* silicon (100) surface (2×1) whose dimers each carry one hydrogen atom and one OH group, with all the groups on the same side of the row, F atom (bonded to Si of the surface; one of 2 alike) of reacted SF6 (split into F4S (with no bond to the surface) and 2 × F (on Si)), at a coverage of 0.85/nm²: r2SCAN+rVV10 (remark: other products may be lower) bond length F-Si (to the surface) 1.61 Å, height above the adsorbate-free surface's top heavy atom 0.1 Å
* 4H-SiC (P63mc), F on C's site, 4H polytype, charge 0, Cs symmetry: RPBE at r2SCAN's lattice bond length F-Si (at the defect) 1.697 Å
* bare NiAl(110) surface, F atom (bonded to Si; one of 2 alike) of intact adsorbed SiF4, at a coverage of 1.08/nm²: r2SCAN+rVV10 (remark: partly dissociated, with a bond stretched by over 18%) bond length F-Si 1.59 Å, height above the adsorbate-free surface's top heavy atom 2.9 Å
* bare, unpassivated NiSi(010) (space group No. 62, Pnma setting, b shortest), F atom (bonded to Si of the surface; one of 3 alike) of reacted ClF3 (split into Cl (on Si) and 3 × F (on Si)), at a coverage of 0.89/nm²: r2SCAN+rVV10 (remark: the thin slab distorts; the surface is metastable, as it has a lower form; other products may be lower) bond length F-Si (to the surface) 1.60 Å, height above the adsorbate-free surface's top heavy atom 1.6 Å
* amorphous Si3N4 bearing 4.3 NH2 groups and 4.3 NH groups per square nanometer, F atom (bonded to Si of the surface) of reacted NF3 (split into N2 (with N from the slab, with no bond to the surface), 2 × F (on Si) and HF (with H from the slab, with no bond to the surface)), at a coverage of 0.86/nm²: r2SCAN+rVV10 (remark: one small patch, and a learned potential made the glass; the surface is metastable, as it has a lower form; other products may be lower) bond length F-Si (to the surface) 1.61 Å, height above the adsorbate-free surface's top heavy atom -0.8 Å
* bare m-HfO2(-111) surface, F atom (in F3Si; bonded to Si; one of 2 alike) of reacted SiF4 (split into F3Si (on Hf and O) and F (on Hf)), at a coverage of 0.76/nm²: r2SCAN+rVV10 (remark: other products may be lower) bond length F-Si 1.56 Å, height above the adsorbate-free surface's top heavy atom 2.4 Å
* non-crystalline SiO2 carrying 4.1 OH per nm² of surface, F atom (bonded to Si of the surface; accepting an H bond from O) of reacted XeF2 (split into FXe (on O) and F (on Si)), at a coverage of 0.69/nm²: r2SCAN+rVV10 (remark: one small patch, and a learned potential made the glass; the surface is metastable, as it has a lower form; other products may be lower) bond length F-Si (to the surface) 1.60 Å, hydrogen-bond length from H to its acceptor (accepted from O) 1.81 Å, height above the adsorbate-free surface's top heavy atom -0.7 Å
* sinoite (Si2N2O), complex of a F substitutional on O and a Si vacancy, q = -3, point group C1: r2SCAN bond length F-Si (at the defect) 1.576 Å, net spin moment 0 μB
* bare RuAl(110) surface, F atom (in F3Si; bonded to Si, and to Ru of the surface) of reacted SiF4 (split into F3Si (on Ru) and F (on Al and Ru)), at a coverage of 1.00/nm²: r2SCAN+rVV10 (remark: other products may be lower) bond length F-Si 1.66 Å, bond length F-Ru (to the surface) 2.39 Å, height above the adsorbate-free surface's top heavy atom 2.4 Å
* bare Ru(0001), F atom (bonded to Si; one of 2 alike) of intact adsorbed SiF2, coverage 0.99 per nm²: r2SCAN+rVV10 bond length F-Si 1.59 Å, height above the adsorbate-free surface's top heavy atom 3.2 Å
* HfSiO4 (I41/amd), F on O's site, charge +1, Cs symmetry: RPBE at r2SCAN's lattice bond length F-Si (at the defect) 1.685 Å
* bare W(110), F atom (in F3Si; bonded to Si) of reacted SiF4 (split into F3Si (on W) and F (on W)), coverage 0.88 per nm²: r2SCAN+rVV10 (remark: other products may be lower) bond length F-Si 1.58 Å, height above the adsorbate-free surface's top heavy atom 3.6 Å
* InGaZnO4 (amorphous, bare surface), F atom (bonded to Si, and to In of the surface) of intact adsorbed SiF4, at a coverage of 0.86/nm²: r2SCAN+rVV10 (remark: one small patch, and a learned potential made the glass) bond length F-Si 1.74 Å, bond length F-In (to the surface) 2.30 Å, height above the adsorbate-free surface's top heavy atom -0.2 Å
* gaseous silicon difluoride (SiF2), F atom (bonded to Si; one of 2 alike), free gas-phase molecule: r2SCAN+rVV10 bond length F-Si 1.60 Å
* bare AlN(10-10) surface, F atom (in F3Si; bonded to Si; one of 2 alike) of reacted SiF4 (split into F3Si (on Al and N) and F (on Al)), at a coverage of 1.08/nm²: r2SCAN+rVV10 (remark: other products may be lower) bond length F-Si 1.56 Å, height above the adsorbate-free surface's top heavy atom 2.6 Å